## ZrPdAg in No. 194, (11-20) surface, t_film = 9.4 Å
HSE12s results
remark: doubtful: it includes the strain energy of another functional's geometry
surface formation energy: 1.44 J m⁻²

## Ca₆Ge₂O in No. 14, Va_Ca⁰ (site 2 of 3), 36-site supercell, all Δμ = 0 relative to the elemental phases
DFT (r2SCAN) results
ΔE_f: 1.55 eV